Calculated properties

According to HSE06 hybrid DFT, Sb2OF8 (C2/c) has a theoretical band gap of 4.92 eV.